r²SCAN+rVV10 gives tetragonal Ti5Si4(001) on tetragonal BaHCl(001) (remark: this method failed a lab check: work of separation) a work of separation W_sep of 0.59 J/m^2.
r²SCAN predicts that the PdH/Ge(111) interface has an interfacial energy of -0.36 J/m^2.
r²SCAN predicts that Y segregated on the Ti site at the C49-TiSi2(021)/Si(110) contact interface (at a coverage of 1.19 × 10¹⁴ atoms cm⁻²) (remark: the contact is strongly strained; an idealized interface; this method failed its lab check) has a ΔE vs. main interface site (Si site, Si interior) of 4.81 eV, a ΔE of the impurity on an Ti site, atomic layer 3 of C49-TiSi2 (main interface site = 0) of 0.00 eV and a relative substitution energy, Ti site, C49-TiSi2 bulk, vs. main interface site of 1.80 eV.
a dielectric-dependent hybrid+SOC predicts that BiAl0.5Sc0.5O3/SrSn0.75Ti0.25O3 grown on SrSn0.75Ti0.25O3(001) has a VBO (BiAl0.5Sc0.5O3 − SrSn0.75Ti0.25O3) of 0.814 eV, a computed band gap of BiAl0.5Sc0.5O3 of 3.515 eV and a computed band gap of SrSn0.75Ti0.25O3 of 5.160 eV.
r²SCAN+rVV10 predicts that W(110) on HfO2(001) (tetragonal zirconia structure) (remark: this method failed a lab check: a work of adhesion's change between two substrates) has a work of separation W_sep of 2.15 J/m^2, an effective work of adhesion min(W_sep, 2γ_metal) of 2.15 J/m^2 and a Young contact angle θ_Y of 117 °.
r²SCAN with HSE06 band edges gives the Mo3Ga/Si(111) interface (remark: this method failed its lab check) a Schottky barrier Φ_n of 0.39 eV and a Schottky barrier Φ_p of 0.73 eV.
r²SCAN+rVV10 with HSE06 band edges gives Au(001) on YPO4(100) (zircon structure) a Schottky barrier Φ_n of 4.30 eV.
r²SCAN predicts that the Fe3Si/diamond(100) interface has an interfacial energy of 5.12 J/m^2.
HSE06 gives a tetragonal AgAlTe2(110)/tetragonal AgGaTe2(110) junction, lattice match 4 (remark: this method missed its lab check) a VBO (AgAlTe2 − AgGaTe2) of -0.43 eV and a CBO (AgAlTe2 − AgGaTe2) of 0.47 eV.
r²SCAN with hybrid band edges gives an a-Hf0.7Nb0.3O1.56N0.39/GaN gate stack (remark: a learned potential made the glass) a valence band discontinuity (barrier for holes) of 0.173 eV.
HSE06 with r²SCAN's spin-orbit shift predicts that HfNBr/GaGeTe bilayer has a computed band gap of GaGeTe of 1.585 eV and a computed band gap of HfNBr of 2.972 eV.
r²SCAN+rVV10 with HSE06 band edges predicts that a cubic KBr(100)/hexagonal InGaO3(10-12) junction has a VBO (KBr − InGaO3) of 1.36 eV and a CBO (KBr − InGaO3) of 3.58 eV.
r²SCAN+rVV10 with HSE06 band edges gives the cubic LaB6(111)/trigonal ZrS2(0001) contact (remark: this method failed a lab check: a barrier's change between two metals on one substrate) a Schottky barrier Φ_n of 0.23 eV and a Schottky barrier Φ_p of 1.44 eV.
r²SCAN predicts that the Ti2In5/AlN(10-10) interface has an interfacial energy of 1.66 J/m^2.
r²SCAN gives the Ir/CdS(000-1) interface an interfacial energy of 1.49 J/m^2.
r²SCAN+rVV10 with HSE06 band edges gives the orthorhombic ZrGe2(001)/tetragonal AgGaTe2(101) contact (remark: this method failed a lab check: a barrier's change between two metals on one substrate) a Schottky barrier Φ_n of 0.27 eV and a Schottky barrier Φ_p of 0.79 eV.
r²SCAN+rVV10 with HSE06 band edges predicts that an orthorhombic LaYO3(100)/cubic Cu2O(110) junction has a VBO (LaYO3 − Cu2O) of -2.21 eV and a CBO (LaYO3 − Cu2O) of 2.20 eV.
r²SCAN predicts that the Ag3In/AlN(000-1) interface has an interfacial energy of 1.76 J/m^2.
r²SCAN+rVV10 gives a Ru(0001) coating on Ga-terminated Ti2GaC(0001) (remark: this method failed its lab check) a work of separation W_sep of 4.45 J/m^2, an effective work of adhesion min(W_sep, 2γ_metal) of 4.45 J/m^2 and a Young contact angle θ_Y of 68 °.
r²SCAN+rVV10 gives a Cu(111) coating on SrF2(111) (remark: this method failed a lab check: a work of adhesion's change between two substrates) a work of separation W_sep of 0.46 J/m^2, an effective work of adhesion min(W_sep, 2γ_metal) of 0.46 J/m^2 and a Young contact angle θ_Y of 139 °.
r²SCAN+rVV10 gives R-3c LaCuO3(11-20) on F-43m ZnS(110) a minimum interfacial distance of 1.94 Å and a potential step due to the interface dipole of -0.26 eV.
r²SCAN gives the Zr3Cu4Si2/4H-SiC(0001) interface an interfacial energy of 1.06 J/m^2.
r²SCAN+rVV10 predicts that a Co(0001) coating on N-terminated MoN(11−20) (remark: this method failed its lab check) has a work of separation W_sep of 2.29 J/m^2, an effective work of adhesion min(W_sep, 2γ_metal) of 2.29 J/m^2 and a Young contact angle θ_Y of 96 °.
r²SCAN predicts that MoPt2Si3 on AlAs(001) has an interfacial energy of 0.84 J/m^2.
r²SCAN+rVV10 predicts that ML WSSe (S side down) in contact with Tl(10-10) has a rigid work of separation of 0.417 J/m^2, a vertical distance between the monolayer and the surface of 2.982 Å, a WF of the contact of 3.641 eV and a sheet-induced vacuum level shift of -0.043 eV.
r²SCAN+rVV10 with HSE06 band edges gives a rhombohedral GeSb2Te4(0001)/cubic Cs2TeCl6(111) junction a VBO (GeSb2Te4 − Cs2TeCl6) of 2.05 eV.
r²SCAN gives amorphous Sr0.6Ta0.4O1.6 on Si (remark: a learned potential made the glass; this method failed its lab check) a ρ (insulator) of 5.596 g/cm3 and a gate dielectric optical permittivity ε_opt of 3.178.
r²SCAN+rVV10 gives trigonal BaMg2Bi2(10-11) on orthorhombic Mg2SiO4(100) a work of separation W_sep of 0.90 J/m^2, a minimum interfacial distance of 2.00 Å and a potential step due to the interface dipole of 1.28 eV.
r²SCAN+rVV10 with HSE06 band edges predicts that a cubic InP(100)/orthorhombic Rb2P3(111) junction has a VBO (InP − Rb2P3) of -0.32 eV and a CBO (InP − Rb2P3) of -0.29 eV.
r²SCAN+rVV10 gives cubic AlP(110) on monoclinic In2Ge2O7(110) a work of separation W_sep of 1.81 J/m^2, a minimum interfacial distance of 1.78 Å and a potential step due to the interface dipole of 0.51 eV.
r²SCAN gives Pd solute in Au at 750 K a grain boundary segregation free energy of -0.065 eV, a segregation energy at the most favorable site of 0.010 eV and a solute-induced volume change ΔV per solute atom of -2.882 Å3.
r²SCAN predicts that the Hf5Si3/Si(100) interface, with Ga segregation has an interfacial energy of 0.88 J/m^2.